{"compound": "W2ReS6", "space_group": "Cm", "method": "PBE+D3(BJ)", "average distance d_avg from W to the 6 nearest atoms [Å]": 2.410}
{"compound": "C5 Hf2 Ta1 W2", "space_group": "C2/m", "method": "r²SCAN", "average distance d_avg from W to the 6 nearest atoms [Å]": 2.235}
{"compound": "Mo1 O8 Si2 W1", "space_group": "Immm", "method": "PBEsol", "average distance d_avg from W to the 6 nearest atoms [Å]": 2.008}